Crystal	Symmetry	Theory	Atomic volume [Å³ per atom]
Rh5NiAl6	Immm	PET-OMat-S (machine-learned potential)	13.3
IrAlO4	Cmmm	OFR2	9.9